DFT results

Task: estimate the r2SCAN with spin–orbit coupling result for p-type conduction in InGaTe3 (space group Cc, No. 9) (remark: The undoped crystal's own electrons and holes change the coefficient by 10 μV/K or more up to 10¹⁸ per cm³ at 900 K, and the second set's often at heavier doping and lower temperature too. Those values hang on the gap, and on giving electrons and holes the same relaxation time. r2SCAN usually makes a gap too narrow. HSE06 gives these bands a gap of 1.18 eV).
Answer: thermopower S with 1e+18 carriers/cm³ at 600 K 506 uV/K, thermopower S with 1e+19 carriers/cm³ at 600 K 314 uV/K, thermopower S with 1e+20 carriers/cm³ at 600 K 156 uV/K and thermopower S with 1e+21 carriers/cm³ at 600 K 64 uV/K

Task: estimate the HSE06 with spin–orbit coupling result for electron transport in BiInTe3 (space group P21/m, No. 11).
Answer: thermopower S with 1e+18 carriers/cm³ at 600 K -127 uV/K, thermopower S with 1e+19 carriers/cm³ at 600 K -217 uV/K and thermopower S with 1e+20 carriers/cm³ at 600 K -110 uV/K

Q: What does r2SCAN with spin–orbit coupling give for p-type conduction in SrNbVO6 (space group P3, No. 143)?
A: The thermopower S with 1e+18 carriers/cm³ at 600 K is 872 uV/K, the thermopower S with 1e+19 carriers/cm³ at 600 K is 674 uV/K, the thermopower S with 1e+20 carriers/cm³ at 600 K is 475 uV/K and the thermopower S with 1e+21 carriers/cm³ at 600 K is 278 uV/K.

Q: What does HSE06 with spin–orbit coupling give for electron transport in ordered CuIn0.5Al0.5Se2 (space group I-42m, No. 121)?
A: The thermopower S with 1e+18 carriers/cm³ at 600 K is -334 uV/K, the thermopower S with 1e+19 carriers/cm³ at 600 K is -155 uV/K and the thermopower S with 1e+20 carriers/cm³ at 600 K is -58 uV/K.

Task: estimate the r2SCAN with spin–orbit coupling result for holes in Ag2ZnScF7 (space group Imm2) (remark: The holes are so heavy that they may hop rather than move in bands, which the calculation assumes).
Answer: thermopower S with 1e+18 carriers/cm³ at 600 K 814 uV/K, thermopower S with 1e+19 carriers/cm³ at 600 K 615 uV/K, thermopower S with 1e+20 carriers/cm³ at 600 K 416 uV/K and thermopower S with 1e+21 carriers/cm³ at 600 K 214 uV/K

Q: What does r2SCAN with spin–orbit coupling give for p-type conduction in CdSbS2Br (space group C2/m, No. 12)?
A: The thermopower S with 1e+18 carriers/cm³ at 600 K is 708 uV/K, the thermopower S with 1e+19 carriers/cm³ at 600 K is 510 uV/K, the thermopower S with 1e+20 carriers/cm³ at 600 K is 313 uV/K and the thermopower S with 1e+21 carriers/cm³ at 600 K is 126 uV/K.

Task: estimate the HSE06 with spin–orbit coupling result for electron transport in WC-type niobium(III) nitride (space group P-6m2, No. 187).
Answer: thermopower S with 1e+18 carriers/cm³ at 600 K 25 uV/K, thermopower S with 1e+19 carriers/cm³ at 600 K 23 uV/K, thermopower S with 1e+20 carriers/cm³ at 600 K 4 uV/K and thermopower S with 1e+21 carriers/cm³ at 600 K -43 uV/K

Task: estimate the r2SCAN with spin–orbit coupling result for holes in Sr4CaF10 (space group I4/m).
Answer: thermopower S with 1e+18 carriers/cm³ at 600 K 880 uV/K, thermopower S with 1e+19 carriers/cm³ at 600 K 682 uV/K, thermopower S with 1e+20 carriers/cm³ at 600 K 484 uV/K and thermopower S with 1e+21 carriers/cm³ at 600 K 290 uV/K

Task: estimate the HSE06 with spin–orbit coupling result for p-type conduction in GaNb3O9 (space group Pmc21, No. 26).
Answer: thermopower S with 1e+18 carriers/cm³ at 600 K 753 uV/K, thermopower S with 1e+19 carriers/cm³ at 600 K 554 uV/K, thermopower S with 1e+20 carriers/cm³ at 600 K 356 uV/K and thermopower S with 1e+21 carriers/cm³ at 600 K 161 uV/K

Task: estimate the r2SCAN with spin–orbit coupling result for p-type conduction in Ba2BiInO6 (space group Fm-3m, No. 225) (remark: The undoped crystal's own electrons and holes change the coefficient by 10 μV/K or more up to 10¹⁹ per cm³ at 300 K, up to 10²⁰ at 600 K and up to 10²¹ at 900 K, and the second set's often at heavier doping and lower temperature too. Those values, of which some even have their sign reversed, hang on the gap, and on giving electrons and holes the same relaxation time. r2SCAN usually makes a gap too narrow. HSE06 gives these bands a gap of 0.89 eV).
Answer: thermopower S with 1e+18 carriers/cm³ at 600 K -81 uV/K, thermopower S with 1e+19 carriers/cm³ at 600 K -61 uV/K, thermopower S with 1e+20 carriers/cm³ at 600 K 204 uV/K and thermopower S with 1e+21 carriers/cm³ at 600 K 241 uV/K

Task: estimate the r2SCAN with spin–orbit coupling result for p-type conduction in Zn5In2S8 (space group I-4m2, No. 119).
Answer: thermopower S with 1e+18 carriers/cm³ at 600 K 717 uV/K, thermopower S with 1e+19 carriers/cm³ at 600 K 519 uV/K, thermopower S with 1e+20 carriers/cm³ at 600 K 324 uV/K and thermopower S with 1e+21 carriers/cm³ at 600 K 145 uV/K

Q: What does HSE06 with spin–orbit coupling give for p-type conduction in AgTaS3 (space group Cmcm, No. 63)?
A: The thermopower S with 1e+18 carriers/cm³ at 600 K is 337 uV/K, the thermopower S with 1e+19 carriers/cm³ at 600 K is 310 uV/K and the thermopower S with 1e+20 carriers/cm³ at 600 K is 135 uV/K.